Simulation summary

The etch step (*Ge)(*Si)(*SiF)SiF + HF(g) → (*Ge)(*Si)SiF2 + *SiHF (HF breaking the Si-Si dimer bond; Ge in place of one of the site's Si neighbours) on Si(100)-(2×1), with one F on each dimer atom (1.18 nm² cell) was studied in rev-vdW-DF2//r2SCAN+rVV10 (remark: not checked against measurements), where its pre-reaction adsorption energy, negative for a bound state equals -0.33 eV and its reaction energy from the separated reactants to the product equals -1.47 eV.